* TiN(100) (clean surface), surface Ti atom (bonded to 5 N, and to O and Mo of the adsorbate; 0.1 Å above the adsorbate-free surface's top heavy atom) beside the adsorbed product of the step MoO2Cl2 → MoO2Cl* + Cl*, at a coverage of 0.86/nm²: RPBE ΔSCF on r2SCAN+rVV10 geometries (remark: its lab check passed, but had no case like this; its calibration, in a metal, may not carry over; the product may have lower forms) E$_{B}$(Ti 2p3/2) (E$_{F}$ = 0, calibrated to one experimental line) 454.81 eV